DFT results

MACE-MPA-0 (machine-learned potential) gives Fe(Cu) in Ca3Cu2Al7 (C2/m) (1 in every 6 substituted) a substitution energy of 0.42 eV.